{"compound": "(3-10)-oriented Al9Mg7Sr2BaCsN16 surface", "space_group": "P1", "method": "DFT (r2SCAN)", "remark": "may be polar", "surface energy [J/m2]": 1.3}
{"compound": "(001)-oriented SnCdLi2S4 surface", "space_group": "C2", "method": "r²SCAN+rVV10", "semilocal ionisation energy [eV]": 6.94, "semilocal electron affinity [eV]": 4.72}
{"compound": "BiSb3Te3", "space_group": "R-3m", "method": "r²SCAN+rVV10", "energy of formation [eV/atom]": -0.1}
{"compound": "Na3PO3S", "space_group": "R3c", "method": "DFT (r2SCAN)", "net moment [μB/atom]": 0.0}
{"compound": "HfAg2I2Cl4", "space_group": "P-1", "method": "G0W0 with spin-orbit coupling", "theoretical band gap [eV]": 3.9}
{"compound": "In4MgON4", "space_group": "Cmc21", "method": "r²SCAN+rVV10", "energy of formation [eV/atom]": -0.6}
{"compound": "1T''-NbTe2", "method": "r²SCAN+rVV10", "energy of the cheapest swap of two unlike atoms [eV]": 3.74}
{"compound": "TiLaClF6", "space_group": "P63/mmc", "method": "DFT (r2SCAN)", "net moment [μB/atom]": 0.0}
{"compound": "CoWSi", "space_group": "Ama2", "method": "DFT (r2SCAN)", "root-mean-square Fermi velocity [10⁵ m/s]": 2.99, "plasma frequency along a [eV]": 2.57, "plasma frequency along b [eV]": 1.91, "plasma frequency along c [eV]": 1.50}
{"compound": "Sn20Cu19I", "space_group": "R-3m", "method": "r²SCAN+rVV10", "share of the equilibrium shape on its main form of face [%]": 60, "elongation of the equilibrium shape": 1, "formation energy of a 5 nm particle [eV per atom]": 0.111}
{"compound": "V15TiZn7GdO48", "space_group": "P1", "method": "DFT (r2SCAN)", "bulk modulus [GPa]": 82}
{"compound": "LaTeBr", "space_group": "Pnma", "method": "r²SCAN+rVV10", "mean surface energy of the equilibrium shape [J/m²]": 0.35, "share of the equilibrium shape on its main form of face [%]": 44, "flatness of the equilibrium shape": 1.25, "elongation of the equilibrium shape": 1.37, "sphericity of the equilibrium shape": 0.87, "formation energy of a 5 nm particle [eV per atom]": -1.910}
{"compound": "Rb2CrO4", "space_group": "Fddd", "expt.": "Rb2CrO4 (orthorhombic, Pnma): formation enthalpy -1411 kJ/mol, or -2.089 eV/atom (298 K)", "method": "r²SCAN+U", "energy of formation [eV/atom]": -2.0}
{"compound": "RbCuGaAlS4", "space_group": "C2/c", "method": "DFT (r2SCAN)", "volume [Å³/atom]": 22}
{"compound": "ReNbBaO7", "space_group": "P21", "method": "DFT (r2SCAN)", "bulk modulus [GPa]": 55}
{"compound": "(10-11)-oriented Ag6TeO8 surface", "space_group": "R-3", "method": "DFT (r2SCAN)", "work function [eV]": 5.3}